Simulation summary

When orthorhombic CdCoF4 (cadmium cobalt fluoride) (Cmmm) is calculated with GGA-PBEsol, the lowest optical phonon at the zone centre (negative if imaginary) is 36.20 cm⁻¹.
We ran LDA on trigonal Se (P3121) and found that its lowest optical phonon at the zone centre (negative if imaginary) is 136.4 cm⁻¹.